First-principles data

B₈CrMn [C2/m, no. 12] | MACE-MPA-0 (machine-learned potential) | volume 7 Å³/atom
CuPt-ordered Ga₀.₅Al₀.₅As [R3m, no. 160] | DFT-PBE | volume 24 Å³/atom